Simulation summary

Formula  Symmetry  Case  Theory  Remark  Result  measured
Hf$_{2}$Ta$_{3}$Si$_{4}$ (hafnium tantalum silicide)  P2$_{1}$/c, No. 14  -  optB88-vdW  -  D(E) averaged from about 0.4 eV below to about 0.4 eV above E$_{F}$ 0.342 states/eV per atom  -
CaSnSeO$_{6}$  P312, No. 149  -  DD-PBE0  -  computed min. direct gap 5.305 eV  -
In$_{3}$Al$_{2}$P$_{3}$Sb$_{2}$  Imm2, No. 44  +1% [100] uniaxial strain  GW (G0W0@HSE06)  -  computed min. direct gap 1.288 eV  -
H$_{6}$SeSBr$_{2}$  R3m, No. 160  +0.5% isotropic strain within the (0001) plane  rev-vdW-DF2  doubtful  electron band mass 0.53 m₀  -
Cs2RuCl5Br  I4mm, tetragonal  under uniaxial strain of -1.5% in the [100] direction  AM05  -  D(E) averaged from about 0.2 eV below to about 0.2 eV above E$_{F}$ 0.762 states/eV per atom; spin polarization near E$_{F}$ -99.98 %; highest spin magnetic moment among all atomic sites 1.409 Bohr magnetons  -
intermetallic Co$_{2}$Fe$_{5}$Ni$_{5}$  C2/m, No. 12  -  SevenNet-0 (machine-learned potential)  -  enthalpy of formation 0.0 eV atom⁻¹  -
Bi4STe5  Cm  -  r2SCAN+D3(BJ)  -  shortest Te–neighbor distance in the first coordination shell 3.040 Å; longest Te–X distance (X = first-shell neighbor) 3.309 Å  -
NiPtF$_{6}$ (nickel platinum fluoride)  R-3, No. 148  -  vdW-DF-C09  -  magnetization M 0.2 Bohr magnetons per atom  saturation moment per atom 0.136 μB (LiSbF6 type, 4.2 K, magnetization vs 1/H)
Sr$_{2}$NaO$_{2}$I  R-3m, No. 166  -  SevenNet-l3i5 (machine-learned potential)  -  C44 5.01 GPa; ν (Hill average) 0.354  -
Ga$_{3}$AlPSb$_{3}$  Pmm2, No. 25  -  HSE06  -  electron band mass 0.15 m₀  -
intermetallic LuMn$_{2}$Sn$_{2}$  I4/mmm, No. 139  -  HISS  not the ground state  D(E) averaged from about 0.2 eV below to about 0.2 eV above E$_{F}$ 0.451 states/eV per atom; highest spin magnetic moment among all atomic sites 4.100 Bohr magnetons  -
PtSbS  P2$_{1}$3, No. 198  -  PBEsol  -  enthalpy of formation -0.5 eV atom⁻¹  -